{"formula": "gas-phase reaction AsMe2I → AsMe2 + I", "xc": "PBE0-D3(BJ)", "interatomic distance from arsenic to the iodine atom of the leaving ligand in the reactant [Å]": 2.568, "total Mayer-Wiberg bond order to the leaving ligand": 0.94, "k_rel (relaxed force constant) of the bond undergoing dissociation [N/m]": 153, "q_Bader(LG), reactant (LG = leaving group) [e]": -0.31, "bond snapping energy (electronic, unrelaxed fragments) [kJ/mol]": 260}